N_O in amorphous In-Ga-Zn-O (In:Ga:Zn = 2:1:1), at an O site originally bonded to Zn at 1.91 Å, Zn at 1.95 Å, In at 2.18 Å, In at 2.28 Å | HSE06 (remark: a learned potential made the glass; not checked against measurements, and a related check on crystals missed; a single hole may be bound too weakly; one site in one model) | E_CBM - E(0/+1) 0.95 eV | E_CBM - E(−1/0) 0.72 eV | E(0/+1) - E_VBM 1.51 eV | E(−1/0) - E_VBM 1.74 eV
O-site F dopant in low-density a-InGaZnO4 (5.53 g/cc), at an O site originally bonded to In at 2.13 Å, In at 2.16 Å, In at 2.22 Å, In at 2.34 Å | HISS (remark: a learned potential made the glass; not checked against measurements; one site in one model; the ion has left its site, so it's more like an interstitial near a neutral vacancy; includes a lasting rearrangement of the glass) | E_CBM - E(−1/+1) 0.16 eV